1. Sn2Pd5Ag3Au2 (space group Cm, monoclinic): DFT-PBEsol (remark: doubtful) E_mix (ref. AuAg4Sn and AuPd4Sn, both Amm2) -13.40 meV atom⁻¹